Calculated properties

formula; symmetry; case; functional; calculated minimum vertical band gap [eV]
tetragonal Au₃CuS₂; I4₁/amd, tetragonal; -; LAK; 0.938
cubic Pb₂HfZrO₆; Fm3̄m, cubic; on the lattice of Pb2HfTiO6; GW (G0W0@HSE06); 3.379
BaCu2O2; I41/amd; +1.5% biaxial strain in the (110) plane; DFT-PBEsol; 1.378
tetragonal CuHg₂AlSe₄; I4̄2m, tetragonal; -; evGW0@r2SCAN; 0.451